Computed values

DFT-r2SCAN run on cristobalite-type boron phosphate (space group No. 82), window: 770 1250 finished: strongest Raman line between 770 and 1250 cm⁻¹ = 1129 cm⁻¹, scattering efficiency of the strongest Raman line between 770 and 1250 cm⁻¹ = 19.9 10⁻⁹ per cm and steradian, scattering efficiency of all the Raman lines between 770 and 1250 cm⁻¹, longitudinal ones aside = 27.0 10⁻⁹ per cm and steradian, share of the strongest Raman line between 770 and 1250 cm⁻¹ in the spectrum's area = 19 %, highest vibration at Γ, without the longitudinal shift = 1129 cm⁻¹